[DFT (r2SCAN)] Pd5Se8 (F-43m, cubic): real part of the dielectric function at 633 nm = -0.82, dielectric loss factor ε″ at 633 nm wavelength = 24